Formula & Symmetry & Functional & Result \\
\hline
tetragonal K$_{2}$Sc$_{2}$P$_{2}$O & I4/mmm & r2SCAN meta-GGA & mean K Bader volume 22.2 Å³; mean Sc Bader volume 10.3 Å³; mean P Bader volume 37.3 Å³; mean O Bader volume 13.9 Å³ \\
Y2NiPt & Amm2 & r2SCAN meta-GGA & bulk modulus B 95 GPa \\
cubic MgHfCoPt & F$\bar{4}$3m & r2SCAN meta-GGA & DOS(E$_{F}$) 0.31 per eV per atom \\
tetragonal SrMgF$_{4}$ & I4$_{1}$/a & r2SCAN meta-GGA & absolute value of the nuclear quadrupole coupling constant of magnesium 4.66 MHz; highest zero-field quadrupole resonance frequency of the Mg nuclei 1.40 MHz; V$_{zz}$(F) 2.72 ×10²¹ V/m²; asymmetry parameter η of the F EFG tensor 0.32 \\
tetragonal RbLiHgSe$_{2}$ & I$\bar{4}$m2 & r2SCAN+rVV10 & m$_{e}$* in the ab plane 0.19 m_e; electron mass parallel to the c-axis 0.15 m_e \\
hexagonal BaCaPd$_{4}$In$_{2}$ & P$\bar{6}$m2 & r2SCAN meta-GGA & V$_{zz}$(Ba) -15.2 ×10²¹ V/m²; asymmetry parameter η of the Ba EFG tensor 0.00; absolute value of the nuclear quadrupole coupling constant of barium 86.8 MHz; highest zero-field quadrupole resonance frequency of the Ba nuclei 43.4 MHz; V$_{zz}$(Ca) -2.40 ×10²¹ V/m²; asymmetry parameter η of the Ca EFG tensor 0.00 \\
monoclinic Mo$_{2}$O$_{3}$(PO$_{4}$)$_{2}$ & P2$_{1}$/m & r2SCAN meta-GGA & molybdenum 4d occupation number per atom 3.4; mean energy of the filled molybdenum 4d states measured from the valence band edge -4.36 eV; phosphorus 3p occupation number per atom 1.0; mean energy of the filled phosphorus 3p states measured from the valence band edge -5.27 eV; oxygen 2p occupation number per atom 4.8; mean energy of the filled oxygen 2p states measured from the valence band edge -2.86 eV \\
hexagonal Zr$_{6}$MoBi$_{2}$ & P$\bar{6}$2m & r2SCAN meta-GGA & DOS(E$_{F}$) (with SOC) 0.59 per eV per atom \\